Calculated properties

Calculations on a Ti atom occupying a Sc lattice site (Ti_Sc) in scandium oxyfluoride (space group Fddd, #70) (substitution level 1/8) with r2SCAN+D3(BJ) yield a substitution energy E_sub of 2.25 eV.

With LAK, we obtain for CrCsH6MgRb (space group P3m1, #156) a volume of 17.0 Å3/atom.